- Li₄GeSe₄ in Cmcm, No. 63: HSE06 calculated E_g^dir 2.53 eV, bandgap calculated with spin–orbit coupling (SOC) 2.31 eV
- ordered MoTe₁.₅S₀.₅ in P3m1, No. 156: HSE06 calculated E_g^dir 0.81 eV, bandgap calculated with spin–orbit coupling (SOC) 0.54 eV, calculated smallest direct gap including spin–orbit coupling (SOC) 0.61 eV
- Cs2NbNiS4 in Fddd: r2SCAN+rVV10 calculated E_g^dir 0.64 eV
- FeSc2VO6 in P1: HSE06 calculated E_g^dir 1.86 eV
- CeAg2Br8 in C2/m: HSE06 calculated E_g^dir 2.04 eV, bandgap calculated with spin–orbit coupling (SOC) 1.87 eV
- BiNa₂AtO₆ in P2₁/c, No. 14: HSE06 calculated E_g^dir 1.73 eV, bandgap calculated with spin–orbit coupling (SOC) 0.74 eV, calculated smallest direct gap including spin–orbit coupling (SOC) 1.50 eV
- ScY₂Li₃Te₆ in C2/m, No. 12: r2SCAN+rVV10 calculated E_g^dir 1.72 eV, bandgap calculated with spin–orbit coupling (SOC) 0.82 eV
- TlH3As4O12 in P1: r2SCAN calculated E_g^dir 3.98 eV, bandgap calculated with spin–orbit coupling (SOC) 3.74 eV